Simulation summary

According to r2SCAN+rVV10, a 3-atom Ag cluster on Ru(0001), with a full layer of H in fcc hollows (most stable flat-lying geometry) has a shortest Ag-Ag distance within the cluster of 2.71 Å, a shortest distance to a surface H atom of 2.08 Å, a net Bader charge on the cluster of 0.45 e, a net Hirshfeld spin moment on the cluster of 0.0 μB and an adhesion energy against the free cluster frozen in this shape (positive if bound) of 4.09 eV.

At the r2SCAN+rVV10 level, Ag_3/O-TiN(111) (full O layer on the next N sites) (lowest in energy among the heaped or upright isomers) (remark: an idealized termination) shows a shortest Ag-Ag distance within the cluster of 2.61 Å, a shortest distance to a surface O atom of 2.27 Å, a net Bader charge on the cluster of 0.79 e, a net Hirshfeld spin moment on the cluster of 0.0 μB and an adhesion energy against the free cluster frozen in this shape (positive if bound) of 2.76 eV.

According to GGA-PBEsol, Ag_4 cluster on the clean distorted cubic TaN(100) surface (lowest in energy among the heaped or upright isomers) (remark: a soft, vacancy-free slab, unlike the real crystal) has a shortest Ag-Ag distance within the cluster of 2.62 Å, a shortest distance to a surface N atom of 2.25 Å, a net Bader charge on the cluster of -0.51 e, a net Hirshfeld spin moment on the cluster of 0.0 μB and an adhesion energy against the free cluster frozen in this shape (positive if bound) of 4.51 eV.

According to r2SCAN+rVV10, a supported Ag_4 cluster on bare MgO(100) (most stable flat-lying geometry) has a shortest Ag-Ag distance within the cluster of 2.63 Å, a shortest distance to a surface O atom of 2.41 Å, a net Bader charge on the cluster of -0.23 e, a net Hirshfeld spin moment on the cluster of 0.0 μB and an adhesion energy against the free cluster frozen in this shape (positive if bound) of 1.89 eV.

At the r2SCAN+rVV10 level, a supported Ag_3 cluster on bare AlN(101̄0) (most stable flat-lying geometry) shows a shortest Ag-Ag distance within the cluster of 2.68 Å, a shortest distance to a surface N atom of 2.28 Å, a net Bader charge on the cluster of -0.27 e, a net Hirshfeld spin moment on the cluster of 0.5 μB and an adhesion energy against the free cluster frozen in this shape (positive if bound) of 3.95 eV.

According to r2SCAN+rVV10, Ag4 cluster on Ag(111) (lowest in energy among the heaped or upright isomers) has a shortest Ag-Ag distance within the cluster of 2.72 Å, a shortest distance to a surface Ag atom of 2.76 Å, a net Bader charge on the cluster of 0.05 e, a net Hirshfeld spin moment on the cluster of 0.0 μB and an adhesion energy against the free cluster frozen in this shape (positive if bound) of 5.82 eV.

At the r2SCAN+rVV10 level, a supported Ag_6 cluster on bare GaN(101̄0) (lowest in energy among the heaped or upright isomers) shows a shortest Ag-Ag distance within the cluster of 2.58 Å, a shortest distance to a surface N atom of 2.17 Å, a net Bader charge on the cluster of 0.34 e, a net Hirshfeld spin moment on the cluster of 0.0 μB and an adhesion energy against the free cluster frozen in this shape (positive if bound) of 6.07 eV.

According to r2SCAN+rVV10, a 4-atom Ag cluster on monolayer MoS2 (lowest flat-lying form) has a shortest Ag-Ag distance within the cluster of 2.63 Å, a shortest distance to a surface S atom of 2.57 Å, a net Bader charge on the cluster of 0.45 e, a net Hirshfeld spin moment on the cluster of 0.0 μB and an adhesion energy against the free cluster frozen in this shape (positive if bound) of 1.72 eV.

According to r2SCAN+rVV10, Ag_3 cluster on the clean W-terminated WC(0001) surface (lowest in energy among the heaped or upright isomers) has a shortest Ag-Ag distance within the cluster of 2.67 Å, a shortest distance to a surface W atom of 2.74 Å, a net Bader charge on the cluster of -0.49 e, a net Hirshfeld spin moment on the cluster of 0.0 μB and an adhesion energy against the free cluster frozen in this shape (positive if bound) of 5.40 eV.

According to r2SCAN+rVV10, a supported Ag_3 cluster on bare TiC(100) (most stable flat-lying geometry) has a shortest Ag-Ag distance within the cluster of 2.70 Å, a shortest distance to a surface C atom of 2.19 Å, a net Bader charge on the cluster of 0.13 e, a net Hirshfeld spin moment on the cluster of 0.0 μB and an adhesion energy against the free cluster frozen in this shape (positive if bound) of 4.09 eV.

According to r2SCAN+rVV10, a supported Ag_5 cluster on bare GaAs(110) (most stable flat-lying geometry) (remark: the flat form isn't level) has a shortest Ag-Ag distance within the cluster of 2.70 Å, a shortest distance to a surface Ga atom of 2.54 Å, a net Bader charge on the cluster of 0.28 e, a net Hirshfeld spin moment on the cluster of 0.2 μB and an adhesion energy against the free cluster frozen in this shape (positive if bound) of 6.75 eV.

At the r2SCAN+rVV10 level, 6-atom Ag cluster on the Cu(100) surface (most stable flat-lying geometry) shows a shortest Ag-Ag distance within the cluster of 2.74 Å, a shortest distance to a surface Cu atom of 2.54 Å, a net Bader charge on the cluster of -0.38 e, a net Hirshfeld spin moment on the cluster of 0.0 μB and an adhesion energy against the free cluster frozen in this shape (positive if bound) of 10.54 eV.

According to r2SCAN+rVV10, a 6-atom Ag cluster on bare Si(100), with buckled dimers (p(2×2)) (lowest flat-lying form) has a shortest Ag-Ag distance within the cluster of 2.75 Å, a shortest distance to a surface Si atom of 2.51 Å, a net Bader charge on the cluster of 0.02 e, a net Hirshfeld spin moment on the cluster of 0.0 μB and an adhesion energy against the free cluster frozen in this shape (positive if bound) of 9.82 eV.